Compound  Space group  Functional  Bulk modulus K [GPa]
Sc4AsS3  I4/mmm  r2SCAN+rVV10  104